At the r²SCAN level, Mo₃B₂ (P4/mbm) (slab: large) (remark: +3.26 eV on another face) shows a difference in adsorption energies (C minus O) at the r²SCAN level of 3.52 eV.